Calculated properties

Calculations on triclinic C30H22F10N2O4 (space group P-1) with r²SCAN yield a r2SCAN gap without the coupling of 2.79 eV.